First-principles data

HSE06 gives substitutional nitrogen (N_O) with additional hydrogen near the a-SiO<sub>2</sub>/a-InGaZnO<sub>4</sub> heterointerface (at a depth of 1.3 Å in amorphous InGaZnO<sub>4</sub> from interface 1) (remark: one site in one model; includes a wider rearrangement of the stack; an unsure charge correction; the passivant doesn't stay bonded at the defect; not checked against measurements) a passivation reaction energy at the midgap Fermi level of amorphous InGaZnO<sub>4</sub>, chemical potential set by H<sub>2</sub> molecules (negative if exothermic) of -2.14 eV.

HSE06 gives a Si vacancy with added 4 H near the interface of SiO2 on 4H-SiC(11-20) (d = 2.3 Å into 4H-SiC from interface 1) (remark: one site in one model; the defect moves or rebonds away from this site; its rebonding leaves an atom further out short of a bond; not checked against measurements) a defect passivation energy (products minus reactants) for a molecular H<sub>2</sub> reservoir, with E<sub>F</sub> midway between the VBM and CBM of 4H-SiC of -5.38 eV.